Computed values

When the V_I (q = 0) defect (site 3 of 4) in Rb2FeI4 [P21] (28-atom simulation cell) is calculated with HSE06 (remark: doubtful), the calculated largest spacing between adjacent energy levels near the Fermi level is 0.983 eV. We ran PET-OMat-S (machine-learned potential) on CoAg2Cu3 [P-3m1] and found that its bulk modulus B0 is 125 GPa. We ran GAM on the v_O (q = 0) defect (next to 2 Ti and 1 V) in Ti4VO8 [C2/m] (26-atom supercell, elemental reference states) (remark: doubtful: it includes the strain energy of another functional's geometry) and found that its E_form is 4.24 eV. We ran r²SCAN on the V_Au (q = 0) defect (12-fold site) in MgAu6 [P4/mmm] (28-atom simulation cell) and found that its average outward displacement of the defect's nearest neighbors is -0.065 Å and its maximum host-atom displacement Δr_max is 0.117 Å. When a (110) slab of ScHfZn2 [Fm-3m] (6.9 Å thick) is calculated with PET-OMAD-S (machine-learned potential), the γ_surf is 1.59 J/m². When Y3In3SeS5 [Cm] is calculated with r²SCAN (remark: doubtful: this method may have relaxed the cell to another structure than the given one), the orientationally averaged effective hole mass (harmonic average) is 0.614 m0, the Voigt–Reuss–Hill shear modulus is 13.51 GPa, the Young's modulus E in the Hill approximation is 33.32 GPa and the energy relative to the composition-weighted average of YInSe2 and YInS2 in their R3m forms is -6.390 meV per atom. When a (0001) slab of TaRu3 [R-3m] (21.9 Å thick) is calculated with PET-OMAD-S (machine-learned potential), the γ_surf is 2.52 J/m². We ran PBEsol on a neutral Y interstitial in Y3Pd12Bi [P4/mmm] (32-atom cell, from the pure elements) and found that its E_form is 4.79 eV. When a (100) slab of Cu2AlBS4 [I-4] (12.7 Å thick) is calculated with PBEsol (remark: doubtful: the cells may differ in a second way, such as a distortion that only some of them made, so their differences needn't come from the stated change), the conduction band minimum below the vacuum level is 4.89 eV. When V2W7 [P-3m1] is calculated with optB88-vdW (remark: doubtful: it includes the strain energy of another functional's geometry), the heat of formation is -0.09 eV atom⁻¹. When a 2D slab of Hf3Ti2S10 [C2/m] (layer number N = 1) is calculated with HSE06+D3(BJ), the calculated smallest valence-to-conduction band gap at the same k-point is 1.375 eV. When a (001) slab of Y2PdGe [P21/m] (14.5 Å thick) is calculated with PBEsol, the WF is 2.59 eV. We ran PET-OMat-S (machine-learned potential) on a (100) slab of MgSc2Ge2 [P4/mbm] (13.9 Å thick) and found that its γ_surf is 1.30 J/m². When a (11-20) slab of Ru3CuAl2 [P-3m1] (6.3 Å thick) is calculated with PBEsol, the DOS within ~0.2 eV of EF is 1.341 states/eV per atom. When the (001) surface of Ni8Sb [I4/mmm] (5.4 Å film) is calculated with HSE06 (remark: doubtful: the cells may be in different spin or electronic states, so their differences needn't come from the stated change), the WF is 4.55 eV. When a (001) slab of KAuS3 [C2/c] (10.3 Å thick) is calculated with AM05 (remark: doubtful: it includes the strain energy of another functional's geometry), the γ_surf is 0.08 J/m². We ran PBEsol+DMFT on the Pb_Ti defect (site 1 of 2) in Ti4ZnInO2 [P-6m2] (sublattice concentration 1/16) and found that its largest screened d-shell local moment in the paramagnetic phase is 0.314 μ_B and its largest instantaneous d-shell magnetic moment is 1.649 μ_B. When Mg2ZnCoF8 [P-1] is calculated with MACE-MPA-0 (machine-learned potential), the Voigt–Reuss–Hill shear modulus is 44.79 GPa, the Young's modulus E in the Hill approximation is 116.0 GPa, the highest Γ-point phonon frequency of the simulation cell is 482.2 1/cm, the energy relative to the composition-weighted average of Mg3CoF8 and Zn3CoF8 in their C2/m forms is -1.246 meV per atom, the ν_VRH is 0.295 and the longitudinal acoustic velocity (polycrystalline average) is 6.375 km/s. We ran r2SCAN+rVV10 on the Co_Rh defect in Hf3Rh2PdGaAl2 [Cm] (sublattice concentration 1/6) and found that its DOS within ~0.4 eV of EF is 0.433 states/eV per atom. We ran LDA on a (110) slab of La2AuCu [Pmn21] (7.9 Å thick) and found that its DOS within ~0.2 eV of EF is 0.948 states/eV per atom. When the (010) surface of Li3SbNi2O6 [C2/m] (13.4 Å film) is calculated with PBEsol, the IP is 4.68 eV. When the Pb_Pd (q = 0) defect in Cs2PbPdCl6 [Fm-3m] (40-atom simulation cell) is calculated with SG4, the DOS within ~0.4 eV of EF is 0.279 states/eV per atom. When La2Ce4CoSn2 [Amm2] is calculated with PBEsol, the heat of formation is -0.32 eV atom⁻¹. We ran r²SCAN on a (010) slab of PdZn5 [Amm2] (5.6 Å thick) (remark: doubtful) and found that its DOS within ~0.2 eV of EF is 0.383 states/eV per atom.